Simulation summary

rhombohedral BaTiH₄ (R3̄m), (112̄0)-oriented surface, 8.6 Å film by BLYP (remark: doubtful: it includes the strain energy of another functional's geometry) → surface energy -0.31 J/m2
Y5C (R-3m), neutral Y vacancy (site 3 of 3), 24-atom cell by DFT (PBEsol) → density of states within about 0.4 eV of the Fermi level 1.252 states/eV per atom